DFT (LDA) predicts that TaWSi [Cmcm, orthorhombic] has a mean atomic volume of 15.3 A^3/atom.